Computed values

adsorbate-free (111) surface of CoSi2 with Si/Co/Si as its top three atomic layers, Zr atom (bonded to 4 N, and to 3 Co of the surface) of intact adsorbed Zr(NMe2)4, at a coverage of 0.91/nm² by RPBE ΔSCF on r2SCAN+rVV10 geometries (remark: its lab check passed, but had no case like this; its calibration, in a metal, may not carry over; less sure for a transition metal in a compound) → Zr 3d5/2 BE (vs. EF, one-point calibration to experiment) 180.37 eV
first transition state in the aqueous cleavage of the Si-H bond of Si(GeH3)2(OH)-H (a cluster model of SiGe) by HF, 3 further explicit waters, etchant at 1 mol/L, associative path; at this point: Si-F forms and 2 H transfers by ωB97M-V/SMD//B3LYP-D4 → Wiberg bond index of the Si–H bond to the leaving group 0.91, intrinsic atomic orbital (IAO) charge on the Si center 0.80 e, IAO partial charge of the leaving hydrogen atom -0.17 e, WBI(Si–F, forming) 0.28
In-site-doped In2O3 (Ia-3) with [Ti]/([Ti] + [In]) = 3.12% (9.5×10²⁰ cm⁻³), periodic supercell, dopant charge state q = 0, site next to 6 O, undoped r2SCAN cell parameters, site point group 2, SOC not included by LAK on r2SCAN geometries (remark: the same calculation in HSE06 missed its lab check; another form is close in energy, and other methods may prefer it) → ΔEBM (pristine host, rigid-band model, equal electron density) 1.184 eV, optical effective mass of the undoped host in the rigid-band approximation at the same electron concentration 0.392 m_e, unscreened intraband plasma energy ħω_p of the dopant-free host with the Fermi level rigidly shifted to the same electron density 1.83 eV
otherwise clean Si (001)-2×1 surface with +1.5% in-plane lattice strain, reaction SiH3* → SiH2* + H* (decomposition of an adsorbed fragment; the group's H moves to a surface Si atom that is three or more bonds from its site, and its Si atom bonds to a surface Si atom that is two bonds from its site) at the two atoms of one dimer (Si-SiH3 and Si-H), 2.44 nm² supercell by r2SCAN+rVV10 (remark: this method missed its lab check on barriers; a bare dimer is flat rather than buckled in some state; a lower path may exist; a spin crossing wasn't calculated; on this stretched face a flat dimer may be lower) → ΔE‡ 0.88 eV, reverse barrier height Eb,rev 1.61 eV
InGaZnO4 (P2/m), Li on Zn's site next to Sn on In's site, with its cations ordered, in its lowest form at each charge by DFT-HSE06 (remark: not checked against measurements) → minimum principal component of the elastic dipole tensor for q = 0 (positive = expansive) -5.4 eV, intermediate eigenvalue of the elastic dipole tensor in charge state 0 (positive for lattice expansion) -4.9 eV, elastic dipole tensor, max. principal value (q = 0, > 0 for expansion) -3.7 eV
w-aluminium nitride, point defect Ge_N, net spin moment: 0 μB for charge +5, 1 μB for charge +4 by DD-r2SCAN (remark: one charge is never the lowest (negative U); an unsure charge correction; one vibration describes it poorly; such values missed their lab check) → Huang–Rhys S of the final charge state +5 after a vertical transition at the geometry of charge state +4 57, ħΩ (charge +5, +5/+4 configuration coordinate) 30 meV, Huang–Rhys S of the final charge state +4 after a vertical transition at the geometry of charge state +5 73, ħΩ (charge +4, +5/+4 configuration coordinate) 20 meV
gas-phase dissociation SiCl2(SMe2) → SiCl2 + Me2S by r2SCAN-D4//ωB97X-D3(BJ) (remark: not checked against measurements) → energy required to break the bond at T = 0 K 0.84 eV
the aqueous oxidation of the Si-H bond of SiHF2-H by H2O2, 3 further explicit waters, etchant at 1 mol/L, multistep oxidation by PBE0-D3(BJ)/SMD//B3LYP-D4 (remark: this method missed its lab check; the change with temperature is unreliable) → log10 of the Eyring rate constant per bond (s⁻¹) at 80 °C and 1 M etchant 1.3
an isolated pair of neutral Ar and Ta atoms, lowest electronic state found, relative to the separate atoms by scalar-relativistic r2SCAN (remark: not checked against measurements; lacks spin-orbit coupling, which matters here) → interatomic potential at 1.6 Å 13.07 eV, interatomic potential at 1.8 Å 5.843 eV, interatomic potential at 2 Å 2.565 eV, interatomic potential at 2.2 Å 1.148 eV, interatomic potential at 2.4 Å 0.555 eV, interatomic potential at 2.6 Å 0.297 eV
gas-phase dissociative electron attachment e⁻ + HfCp2(OMe)2 → HfCp(OMe)2 + Cp⁻ by PBE0-D3(BJ)//ωB97X-D3(BJ) (remark: not checked against measurements) → thermochemical threshold at 0 K 1.79 eV
zirconium monosilicide (Cmcm), at stoichiometry by RPBE + transition-state theory with r2SCAN vibrations (remark: the same calculation in r2SCAN missed its lab check on diffusion in compounds; a lower path may exist) → activation energy for net-transport (not tracer) diffusion of Zr along the a axis at 300 °C 5.27 eV, log₁₀(Da / cm² s⁻¹) for net Zr transport at 100 °C (non-tracer) -71.4, log₁₀(Da / cm² s⁻¹) for net Zr transport at 300 °C (non-tracer) -46.5, log₁₀(Da / cm² s⁻¹) for net Zr transport at 400 °C (non-tracer) -39.6
random substitutional bcc Mo0.75Nb0.25 alloy at the midpoint of the (110) GSFE curve for slip vector 1/2[1-11], segregation-free by DFT-r2SCAN (remark: not checked against measurements) → GSF energy 1570 mJ/m²
gas-phase reaction SiH2Cl2 → SiHCl + HCl by transition-state theory on CCSD(T)//PBE0-D3(BJ) with Lindemann falloff (remark: the same calculation in ωB97M-V missed its lab check on main-group rates) → log10 of the rate constant in s⁻¹ at 300 °C in 100 Pa of N2 -13.7
α-cristobalite SiO2(101) surface with 4.9 single silanols/nm², etch step (*O)SiF3 + H2(g) → *OH + SiHF3(g) (H2 breaking the last Si-O back bond; once the site has reacted with 2 HF), cell area 1.63 nm² by transition-state theory on RPBE//r2SCAN+rVV10 (remark: r2SCAN+rVV10 missed its lab check on barriers) → common logarithm of the rate in s⁻¹ per empty site for crossing the barrier from the gas at 1 Torr and 25 °C -45.8, common logarithm of the rate in s⁻¹ per empty site for crossing the barrier from the gas at 1 Torr and 250 °C -25.2, common logarithm of the rate in s⁻¹ per empty site for crossing the barrier from the gas at 1 Torr and 600 °C -14.3
PH3 on 4H-SiC(0001) terminated by one OH group per surface Si atom, molecularly adsorbed at 1.02 per nm² by r2SCAN+rVV10 (remark: not checked against measurements; an idealized termination) → energy of adsorption, negative when adsorption is favorable -0.20 eV
5-layer stack of WSe2 in AbA BcB AbA BaB CbC stacking, site order: bottom to top, uppercase = anion by rev-vdW-DF2 with spin-orbit coupling (remark: not checked against measurements) → conduction-band minimum (CBM) located 0.56 of the way from Γ to K, measured from the upper-surface vacuum level -4.029 eV, CBM weight on layer 1 from the bottom 13 %, CBM weight on layer 2 from the bottom 26 %, CBM weight on layer 3 from the bottom 42 %, CBM weight on layer 4 from the bottom 14 %, CBM weight on layer 5 from the bottom 4 %